Ba₃Bi₂C₇ (space group #139) by r²SCAN → density 6.364 g/cm³, mean distance to the nearest neighbour 2.471 Å, lattice constant a 4.342 Å, lattice constant c 25.30 Å, mean distance from the C site to its first shell of neighbours 2.417 Å
Fr₂PdF₆ (space group #225) by r²SCAN+SOC (remark: doubtful) → hole mass (harmonic mean over directions) 2.751 m_e
MnFe₃Co₂ (space group #6) by MEAM (force field) → volume 11.5 Å³ per atom
NaAgC2N2 (space group R-3m) by HSE06 → calculated smallest direct gap 3.797 eV, median energy of the optical transitions 8.845 eV